Calculated properties

Formula & Space group & Case & Method & Remark & Result \\
\hline
polar Pca2₁ Hf0.5Zr0.5O2 containing Sr on 9.38% of cation sites together with compensating O-site vacancies on 4.69% of O sites & - & zero external stress, one Zr15Hf14Sr3O61 SQS supercell, one domain, index 1 for the long axis and 3 for the polar axis, pointing along P relative to fluorite & r2SCAN+rVV10 & not checked against measurements & elastic constant C44 73 GPa; elastic constant C55 59 GPa; elastic constant C66 88 GPa \\
Si dangling bond backed by two Si and one Ge near the interface of the HfO2/SiO2 stack on Si0.75Ge0.25(001) strained to Si & - & 0.4 Å into the Si0.75Ge0.25 from interface 1, the upper (001) face of Si0.75Ge0.25 against SiO2, total charge +1, reaction: Si-H + H in a bond of the channel → bare Si + H2 & HSE06 + transition-state theory with a kT/h prefactor & one path at one site in one model; this method missed its lab check & log10 of the zero-point-corrected reverse rate per second (at 125 °C) 5.8; log10 of the zero-point-corrected reverse rate per second (at 400 °C) 8.9 \\
an isolated pair of neutral Ti and Se atoms & - & lowest electronic state found, classical scattering by the repulsive part of the potential, by centre-of-mass energy & scalar-relativistic CCSD(T) & not checked against measurements; less sure, as one determinant describes the pair poorly & momentum-transfer cross section (at 100 eV) 3.92 Å²; momentum-transfer cross section (at 300 eV) 2.37 Å²; momentum-transfer cross section (at 1000 eV) 1.18 Å²; momentum-transfer cross section (at 3000 eV) 0.586 Å² \\
layered hexagonal GaN doped with 16.7 cat% B, held flat & - & epitaxial constraint: wurtzite-phase (0001), biaxial strain -3%, single quasirandom configuration, Ga40B8N48 & LDA & not checked against measurements & lattice constant a 2.957 Å; lattice constant c 5.917 Å \\
antipolar Pbca phase of ZrO2 with Zn substituted on 6.25% of the cation sites and 3.12% of the O sites vacant for charge compensation & - & no applied stress, one SQS realization with cell contents Zr30Zn2O62 & r2SCAN & not checked against measurements & shortest edge of the pseudocubic cell 5.051 Å; middle edge of the pseudocubic cell 5.124 Å; longest edge of the pseudocubic cell 5.230 Å \\
clean RuAl(110) surface & - & Cl atom (bonded to Al and 2 Ru of the surface; one of 2 alike) of reacted SOCl2 (split into OS (on Al and Ru) and 2 × Cl (on Al and Ru)), at a coverage of 1.00/nm² & r2SCAN+rVV10 & other products may be lower & bond length Cl-Al (to the surface) 2.41 Å; shortest bond length Cl-Ru (to the surface) 2.47 Å; longest bond length Cl-Ru (to the surface) 2.50 Å; height above the adsorbate-free surface's top heavy atom 1.9 Å \\
a-InGaZnO4 obtained at a quenching rate of 270 K ps⁻¹ & - & Zn atom (bonded to 4 O; 2.42 Å from the defect) (the lower in coupling of 2 such) at an O vacancy holding two H (charge +2; as one H on metal and a hydroxyl; the missing O was bonded to 2 Ga and 1 Zn; nearest metals Ga at 1.8 Å, Zn at 1.9 Å, Ga at 2.4 Å, In at 2.8 Å and Zn at 3.6 Å) & HSE06 on r2SCAN geometries & such values missed their lab check; a learned potential made the glass; includes a lasting rearrangement of the glass & quadrupole coupling C_Q of ⁶⁷Zn -14.8 MHz \\
tetragonal (P42/nmc) HfO2 doped with 6.25 at.% Ce (cation basis) & - & +3% biaxial strain relative to the polar phase's (111) plane, lowest-energy orientation for this phase, one Hf30Ce2O64 SQS cell & LDA & the same calculation in r2SCAN+rVV10 missed its lab check; the tetragonal cell is distorted, and is tetragonal only on average & energy relative to the polar Pca21 film -2.1 meV per formula unit \\
gaseous BiI2 & - & name: bismuth diiodide & binary-encounter-Bethe (BEB) theory on Hartree-Fock orbitals with an ωB97M-V threshold & not checked against measurements & total electron-impact ionization cross section at 50 eV 15.6 Å²; total electron-impact ionization cross section at 70 eV 15.1 Å²; total electron-impact ionization cross section at 100 eV 13.6 Å²; total electron-impact ionization cross section at 200 eV 9.65 Å²; total electron-impact ionization cross section at 500 eV 5.20 Å²; total electron-impact ionization cross section at 1000 eV 3.04 Å² \\
amorphous HfSiO4 & - & reaction Hf-O + NH3 → Hf-NH2 + H-O of one molecule with one Hf-O bond, at one 1.93 Å bond picked for a low transition state, with the attacked Hf bonded to 6 O, and the leaving O to 2 Hf at an angle of 144° to the bond, at the transition state & r2SCAN+rVV10 & a learned potential made the glass; other bonds change too; the attacked bond doesn't fully break & imaginary wavenumber with the rest of the glass held still 592 cm-1; distance from the attacked Hf to the leaving O 2.04 Å; distance from the attacked Hf to the molecule's N 2.59 Å; distance from the molecule's N to the transferred H 1.36 Å; distance from the leaving O to the transferred H 1.14 Å \\
alpha-quartz SiO2 & - & H interstitial next to substitutional Hf on the Si site, charge 0, spin 1/2, about C1 symmetry, nucleus: O with 2 Si at 1.61 Å, 2.46 Å from the atom with the most spin & DD-PBE0 on HSE06 geometries & this charge is never the stable one & isotropic ¹⁷O hyperfine coupling a -16.1 MHz; axial ¹⁷O hyperfine coupling b (A∥ = a + 2b) -2.75 MHz; quadrupole coupling eQVzz/h of ¹⁷O -5.48 MHz; net spin on the atom (in its Voronoi cell) 0.015 electrons \\
the gas-phase dissociative ionization e⁻ + Mo(CO)3(PMe3) → Mo(CO)2(PMe3)⁺ + CO + 2 e⁻ & - & - & r2SCAN-D4//ωB97X-D3(BJ) & not checked against measurements & thermochemical threshold energy at 0 K 8.70 eV \\
fcc Al Σ17[001](410) symmetric tilt GB & - & - & r2SCAN & - & shortest Al-Al distance 2.59 Å \\
a free-standing (101) film of 6 cation layers cut from anatase (I41/amd) TiO2 & - & 2×1 cell, bare & r2SCAN+rVV10 & not checked against measurements; the k-mesh can miss a band edge & ionisation energy (mean of both faces) 7.70 eV; electron affinity (mean of both faces) 5.09 eV; calculated band gap (counting any surface states) 2.60 eV \\
free-standing (001) slab of polar orthorhombic (Pca21) HfO2 with 3 cation layers & - & P ∥ c, 2 H2O(ads) per face and 1 H⁺ transferred (+ face → − face) per 26 Å² cell & one-shot HSE06 on r2SCAN+rVV10 orbitals and geometries & not checked against measurements; sensitive to the arrangement of H & change in ionisation energy from the bare film (from the bulk band edge, mean of both faces) -1.77 eV \\
β-Si3N4 & P63/m & interstitial H, net spin 1 μB at charge 0 and 0 μB at charge -1, in a metastable form at charge -1 & HISS & one charge is never the lowest (negative U); such values missed their lab check & relaxation energy (charge 0, from the geometry of charge -1) 2.38 eV; relaxation energy (charge -1, from the geometry of charge 0) 1.61 eV \\
amorphous In-Zn-O with In:Zn = 1:5 & - & O atom (bonded to 4 Zn; 3.54 Å from the defect) at interstitial H (charge +1; as a hydroxyl; nearest metals Zn at 2.4 Å, Zn at 2.4 Å, Zn at 2.4 Å, Zn at 2.5 Å and Zn at 2.5 Å) & LAK on r2SCAN geometries & such values missed their lab check; a learned potential made the glass & quadrupole coupling C_Q of ¹⁷O -1.41 MHz \\
gaseous TaCl(OH) & - & name: chloro(hydroxo)tantalum & ωB97M-V without VV10//ωB97X-D3(BJ) & not checked against measurements; a ground state's spin is unsure & mean static electronic polarizability 10.2 Å³ \\
amorphous phosphosilicate with a 1:8 phosphorus-to-silicon atom ratio (represented by Si32P4O74) & - & reaction Si-O + HF → Si-F + H-O of one molecule with one Si-O bond, at a typical Si–O–Si linkage of 148°, breaking bond 1.62 Å, target Si bonded to 4 O, leaving O to 2 Si & r2SCAN on r2SCAN+rVV10 geometries & the same calculation in r2SCAN+rVV10 missed its lab check on reaction energies; the glass is a bond-switching model & reaction energy (from the free gas and the empty glass, negative if favourable) 0.25 eV \\
aqueous cleavage of the Ta-N bond of TaO(OH)2-NHTaO(OH)2 (a cluster model of the oxidised surface of a nitride of Ta) by HO2⁻ (keeping its O-O bond) & - & 3 additional explicit waters, etchant concentration 1 mol/L, via initial coordination of the entering group to the metal & PBE0-D3(BJ)/SMD//B3LYP-D4 & this method missed its lab check; the change with temperature is unreliable; a lower path may exist; the metal has fewer neighbors than in many solids, so may react far more easily than its film; the metal may hold too few waters; ωB97M-V's barriers on metals are below measured ones; forms with a further bridge, which can be much lower, were left out & log10 of the Eyring rate per bond in s⁻¹ (80 °C, 1 mol/L of etchant) 4.5 \\
OH- and H-passivated Si(100)-2×1 (one of each per dimer, OH lining one side of the row and H the other) & - & C atom (in C5H9N2, which has no bond to the surface; bonded to 3 H and N; C-N 1.46 Å) of reacted 1,3-dimethylimidazol-2-ylidene (turned into C5H9N2 (with H from the slab, with no bond to the surface)), at a coverage of 0.85/nm² & r2SCAN ΔSCF on r2SCAN+rVV10 geometries & not checked against measurements; other products may be lower & core-level C 1s binding-energy shift (relative to C bonded to 3 H and N in gaseous IMe) -0.31 eV; initial-state part of the C 1s shift (relative to C bonded to 3 H and N in gaseous IMe) 1.13 eV; final-state (screening) part of the C 1s shift (relative to C bonded to 3 H and N in gaseous IMe) -1.44 eV \\
gaseous Ga(O2CH)2 & - & name: bis(formato)gallium & binary-encounter-Bethe (BEB) theory on Hartree-Fock orbitals with an ωB97M-V threshold & not checked against measurements & peak total electron-impact ionization cross section 11.1 Å²; electron energy at the peak of the ionization cross section 98 eV \\
H-transfer step from adsorbed W(OH)Cl4 to the W(110) surface, W(OH)Cl4* → WOCl4* + H* & - & - & harmonic transition-state theory on optB88-vdW//rev-vdW-DF2 & the same calculation in rev-vdW-DF2 missed its lab check on barriers & log10 of the forward rate constant in s⁻¹ (200 °C) 6.8; log10 of the forward rate constant in s⁻¹ (300 °C) 8.0; log10 of the forward rate constant in s⁻¹ (400 °C) 8.8; log10 of the backward rate constant in s⁻¹ (300 °C, per site at unit coverages) 0.6 \\
the gas-phase dissociation BiF2 → BiF + F & - & - & PBE0-D3(BJ)//ωB97X-D3(BJ) & not checked against measurements & bond dissociation energy at 0 K 3.71 eV \\